Simulation summary

Task: estimate the r2SCAN on HSE06 geometries result for vanadium on the silicon site next to sulfur on the carbon site in 4H-silicon carbide (4H polytype, charge +1, spin 1, on the quasi-cubic site of C and the quasi-cubic site of Si, about C3v symmetry, nucleus: Si with 4 C at 1.84 to 1.90 Å, 3.16 Å from the atom with the most spin, mean of 6 alike) (remark: the isotropic part lacks core polarization).
Answer: isotropic ²⁹Si hyperfine coupling a -7.16 MHz and axial ²⁹Si hyperfine coupling b (A∥ = a + 2b) -0.55 MHz